Simulation summary

Si(100)-(2×1) with F-saturated dimers (1 F on each dimer Si), one impact of a neutral 25 eV Kr atom, normal incidence, impact parameter 1.31 Å to Si (2.5 Å below the top) and 0.63 Å to another Si (3.9 Å below the top), slab at 0 K, depths below the host's highest atom, negative above it by r²SCAN molecular dynamics (remark: one trajectory, not a mean) → distance between the projectile and the closest atom at time 636.2 fs 2.43 Å